Q: What does hybrid DFT (HSE06) give for a (11-20)-oriented ZrBeSi surface [P6_3/mmc, No. 194] (7.4 Å film) (remark: doubtful: the k-points may have missed a band edge, or a crossing of bands)?
A: The calculated minimum direct band gap is 0.269 eV.

Task: estimate the EAM (force field) result for a (100)-oriented WMo5 surface [C2/m, No. 12] (15.4 Å film).
Answer: surface energy 2.5 J/m^2